formula  symmetry  method  remark  result
tetragonal Ru2Al3  I4/mmm, tetragonal  GGA-PBEsol  not checked against measurements  (ħω_p,a)² 23.4 eV²; square of the intraband plasma energy along the c axis 8.98 eV²
Pt2Si  I4/mmm  r²SCAN + spin-orbit coupling  not checked against measurements  (ħω_p,a)² 34.2 eV²; square of the intraband plasma energy along the c axis 72.4 eV²
D022 HfGa3  I4/mmm  r²SCAN  not checked against measurements  (ħω_p,a)² 32.8 eV²; square of the intraband plasma energy along the c axis 26.8 eV²
tetragonal ditantalum silicide  I4/mcm, tetragonal  RPBE  not checked against measurements  (ħω_p,a)² 10.1 eV²; square of the intraband plasma energy along the c axis 15.2 eV²
B19 MoRh  Pmma, orthorhombic  GGA-PBEsol  not checked against measurements; the lattice has imaginary phonons at 295 K in one or more functionals  (ħω_p,a)² 46.3 eV²; squared Drude plasma frequency (ħω_p)² along b 57.9 eV²; square of the intraband plasma energy along the c axis 41.8 eV²
purple gold (AuAl2)  -  r²SCAN  not checked against measurements  (ħω_p)² 59.7 eV²
Heusler Ru2NbAl  -  GGA-PBEsol  not checked against measurements; it has a gap in HSE06, so may be no metal  (ħω_p)² 2.44 eV²
hexagonal rhodium monoboride  P63/mmc, hexagonal  r²SCAN  not checked against measurements  (ħω_p,a)² 20.9 eV²; square of the intraband plasma energy along the c axis 28.0 eV²
hexagonal LiIr  P-6m2, hexagonal  r²SCAN  not checked against measurements  (ħω_p,a)² 77.4 eV²; square of the intraband plasma energy along the c axis 0.258 eV²
tetragonal YRh2Si2  I4/mmm, tetragonal  RPBE  not checked against measurements  (ħω_p,a)² 12.6 eV²; square of the intraband plasma energy along the c axis 25.6 eV²
LiCu2Si  Fm-3m  r²SCAN  not checked against measurements  (ħω_p)² 60.2 eV²
cubic LuRu  Pm-3m, cubic  r²SCAN  not checked against measurements  (ħω_p)² 53.7 eV²
AlB2-type NbB2  P6/mmm  r²SCAN  not checked against measurements  (ħω_p,a)² 73.3 eV²; square of the intraband plasma energy along the c axis 78.9 eV²
tetragonal Pd5AgP  P4/mmm, tetragonal  r²SCAN + spin-orbit coupling  not checked against measurements  (ħω_p,a)² 24.5 eV²; square of the intraband plasma energy along the c axis 22.2 eV²
Cu3Au-type HfRh3  -  RPBE  not checked against measurements  (ħω_p)² 33.5 eV²
L12 Pt3Ag  Pm-3m  r²SCAN + spin-orbit coupling  not checked against measurements  (ħω_p)² 30.5 eV²
fluorite-type platinum dialuminide  -  GGA-PBEsol  not checked against measurements  (ħω_p)² 64.1 eV²
FeSi-type PtAl  -  r²SCAN + spin-orbit coupling  not checked against measurements  (ħω_p)² 6.79 eV²
NiAs-type platinum monobismuthide  -  r²SCAN + spin-orbit coupling  not checked against measurements  (ħω_p,a)² 45.1 eV²; square of the intraband plasma energy along the c axis 33.6 eV²
B19 WIr  Pmma  r²SCAN  not checked against measurements  (ħω_p,a)² 45.8 eV²; squared Drude plasma frequency (ħω_p)² along b 49.0 eV²; square of the intraband plasma energy along the c axis 39.3 eV²
tetragonal LuNi2Ge2  I4/mmm, tetragonal  GGA-PBEsol  not checked against measurements  (ħω_p,a)² 19.3 eV²; square of the intraband plasma energy along the c axis 34.8 eV²
Li2AuIn  F-43m  RPBE  not checked against measurements  (ħω_p)² 50.0 eV²
cubic Li2AgAl  F-43m, cubic  r²SCAN  not checked against measurements  (ħω_p)² 60.8 eV²
orthorhombic Rh2Si  Pnma, orthorhombic  GGA-PBEsol  not checked against measurements  (ħω_p,a)² 11.0 eV²; squared Drude plasma frequency (ħω_p)² along b 8.84 eV²; square of the intraband plasma energy along the c axis 12.0 eV²
orthorhombic scandium digermanide  Cmcm, orthorhombic  GGA-PBEsol  not checked against measurements  (ħω_p,a)² 29.0 eV²; squared Drude plasma frequency (ħω_p)² along b 21.5 eV²; square of the intraband plasma energy along the c axis 42.0 eV²
cubic Li2AgIn  F-43m, cubic  GGA-PBEsol  not checked against measurements  (ħω_p)² 55.4 eV²
tetragonal ZrCo2Si2  I4/mmm, tetragonal  r²SCAN  not checked against measurements  (ħω_p,a)² 14.0 eV²; square of the intraband plasma energy along the c axis 31.1 eV²
tetragonal TiPt8  I4/mmm, tetragonal  r²SCAN + spin-orbit coupling  not checked against measurements  (ħω_p,a)² 21.4 eV²; square of the intraband plasma energy along the c axis 27.0 eV²
cubic LiNi2Si  Fm-3m, cubic  RPBE  not checked against measurements  (ħω_p)² 43.8 eV²
δ-Pd2Al3  -  r²SCAN  not checked against measurements  (ħω_p,a)² 39.6 eV²; square of the intraband plasma energy along the c axis 25.4 eV²
orthorhombic dinickel silicide  -  GGA-PBEsol  not checked against measurements  (ħω_p,a)² 18.7 eV²; squared Drude plasma frequency (ħω_p)² along b 20.3 eV²; square of the intraband plasma energy along the c axis 17.2 eV²
CrB-type tantalum monoboride  -  r²SCAN + spin-orbit coupling  not checked against measurements  (ħω_p,a)² 15.6 eV²; squared Drude plasma frequency (ħω_p)² along b 23.7 eV²; square of the intraband plasma energy along the c axis 23.4 eV²